Computed values

Q: What does PBEsol give for tetragonal CsKMnF2Cl4 (I-4m2, #119) (remark: doubtful: the cell and its end members may not have kept one structure)?
A: The enthalpy of mixing ΔH_mix from the I4/mmm end members Cs2MnF2Cl4 and K2MnF2Cl4 is 10.25 meV/atom.